First-principles data

## Os3PaK2O12 [R-3m]
r2SCAN results
formation energy: -1.8 eV per atom

## InMgLiF6 [P42nm]
r2SCAN results
formation energy: -3.2 eV per atom

## quadruple perovskite Mn4Cu3CeO12
r²SCAN+U results
formation energy: -1.9 eV per atom

## InAuHf [F-43m]
r2SCAN results
formation energy: -0.5 eV per atom